With HSE06 on r2SCAN geometries, we obtain for an O atom (bonded to 2 In and 1 Ga; 3.26 Å from the defect) at an O vacancy holding one H (charge +1; as H on metal; the missing O was bonded to 2 In and 1 Ga; nearest metals Ga at 1.7 Å, In at 2.1 Å, In at 2.8 Å, Ga at 3.1 Å and Ga at 3.2 Å) in amorphous indium-gallium oxide (1:1 In:Ga) (remark: such values missed their lab check; a learned potential made the glass) a C_Q (e²qQ/h) of ¹⁷O of 5.30 MHz.
Calculations on an O atom (bonded to 1 Ga and 3 Zn at 1.89 to 2.11 Å) in amorphous oxide with a metal composition of In:Ga:Zn = 3:1:2 (quenched, defect-free, sample ID 6) with LAK on r2SCAN geometries (remark: such values missed their lab check; a learned potential made the glass) yield a C_Q (e²qQ/h) of ¹⁷O of -1.84 MHz.
With LAK on r2SCAN geometries, we obtain for an O atom (bonded to 3 In and 1 Zn; 3.93 Å from the defect) at interstitial H (charge +1; as a hydroxyl; nearest metals In at 2.4 Å, In at 2.6 Å, In at 2.7 Å, Zn at 2.7 Å and In at 3.1 Å) in amorphous oxide with a metal composition of In:Ga:Zn = 4:1:1 (remark: such values missed their lab check; a learned potential made the glass) a C_Q (e²qQ/h) of ¹⁷O of 2.37 MHz.
With LAK on r2SCAN geometries, we obtain for an O atom (bonded to 1 Ga and 2 Zn; 3.05 Å from the defect) at interstitial H (charge -1; as a hydroxyl; nearest metals Zn at 2.5 Å, Ga at 2.7 Å, In at 2.9 Å, Ga at 3.3 Å and Ga at 3.6 Å) in InGaZnO4 in a low-density amorphous state at 5.24 g/cm³ (remark: such values missed their lab check; a learned potential made the glass; metals trap two of the electrons, and in HSE06 such forms are almost never as stable as charge +1; includes a lasting rearrangement of the glass; the sign means little, as η is near 1) a C_Q (e²qQ/h) of ¹⁷O of 3.74 MHz.
With r2SCAN with semicore states, we obtain for an O atom (bonded to 3 In and 1 Ga at 1.90 to 2.35 Å) in amorphous indium-gallium oxide (3:1 In:Ga) (quenched, defect-free, sample ID 3) (remark: such values missed their lab check; a learned potential made the glass) a C_Q (e²qQ/h) of ¹⁷O of -3.11 MHz.
Calculations on an O atom (bonded to 1 In, 1 Ga and 1 Zn at 1.83 to 2.10 Å) in amorphous oxide with a metal composition of In:Ga:Zn = 2:2:1 (quenched, defect-free, sample ID 8) with r2SCAN (remark: such values missed their lab check; a learned potential made the glass) yield a C_Q (e²qQ/h) of ¹⁷O of 4.15 MHz and a η (EFG) of 0.23.
With HSE06 on r2SCAN geometries, we obtain for an O atom (bonded to 2 In and 1 Ga; 1.68 Å from the defect) at interstitial H (charge +1; as a hydroxyl; nearest metals Zn at 2.4 Å, In at 2.6 Å, Zn at 2.6 Å, Ga at 2.7 Å and In at 2.8 Å) in amorphous oxide with a metal composition of In:Ga:Zn = 2:1:1 (remark: such values missed their lab check; a learned potential made the glass; includes a lasting rearrangement of the glass) a C_Q (e²qQ/h) of ¹⁷O of 4.35 MHz.
Calculations on an O atom (bonded to 1 In, 1 Ga and 2 Zn; 3.10 Å from the defect) at an O vacancy holding one H (charge -1; as H on metal; the missing O was bonded to 3 In and 1 Zn; nearest metals Zn at 1.9 Å, In at 2.2 Å, In at 2.6 Å, In at 3.1 Å and Zn at 3.7 Å) in amorphous oxide with a metal composition of In:Ga:Zn = 1:1:2 with HSE06 on r2SCAN geometries (remark: such values missed their lab check; a learned potential made the glass; metals trap two of the electrons, and in HSE06 such forms are almost never as stable as charge +1; includes a lasting rearrangement of the glass) yield a C_Q (e²qQ/h) of ¹⁷O of 3.07 MHz.
Calculations on an O atom (bonded to 3 Ga; 2.90 Å from the defect) at an O vacancy holding one H (charge +1; as H on metal; the missing O was bonded to 3 Ga; nearest metals Ga at 1.9 Å, Ga at 2.2 Å, Ga at 2.3 Å, Ga at 3.3 Å and Ga at 3.7 Å) in amorphous Ga2O3 with HSE06 on r2SCAN geometries (remark: such values missed their lab check; a learned potential made the glass) yield a C_Q (e²qQ/h) of ¹⁷O of 5.04 MHz.
With HSE06 on r2SCAN geometries, we obtain for an O atom (bonded to 2 In and 1 Zn; to 3 In and 1 Zn without the defect; 3.39 Å from the defect) at an O vacancy (charge 0; the missing O was bonded to 3 In and 1 Zn; nearest metals Zn at 1.8 Å, In at 2.0 Å, In at 2.5 Å, In at 2.7 Å and Zn at 2.8 Å) in amorphous indium-zinc oxide (1:1 In:Zn) (remark: such values missed their lab check; a learned potential made the glass) a C_Q (e²qQ/h) of ¹⁷O of 3.31 MHz.
With r2SCAN, we obtain for an O atom (bonded to 2 In and 1 Zn; 2.85 Å from the defect) at interstitial H (charge -1; as H on metal; nearest metals In at 1.9 Å, In at 1.9 Å, In at 2.4 Å, Zn at 2.7 Å and In at 3.0 Å) in amorphous oxide with a metal composition of In:Ga:Zn = 10:1:1 (remark: such values missed their lab check; a learned potential made the glass; usually not the lowest form at this charge) a C_Q (e²qQ/h) of ¹⁷O of 4.08 MHz and a η (EFG) of 0.53.
With HSE06 on r2SCAN geometries, we obtain for an O atom (neighbours Zn at 1.95 Å (which has 4 O), Zn at 1.97 Å (4 O), Zn at 1.99 Å (2 O), Zn at 2.01 Å (3 O); 2.48 Å from the defect) at an O vacancy holding one H (charge -1; as H on metal; the missing O was bonded to 1 In and 3 Zn; nearest metals Zn at 1.6 Å, Zn at 1.8 Å, In at 2.0 Å, Zn at 2.1 Å and Zn at 3.5 Å) in amorphous oxide with a metal composition of In:Ga:Zn = 1:1:4 (remark: such values missed their lab check; a learned potential made the glass; it may ionize in a larger cell; metals trap two of the electrons, and in HSE06 such forms are almost never as stable as charge +1) a C_Q (e²qQ/h) of ¹⁷O of -2.51 MHz and a η (EFG) of 0.55.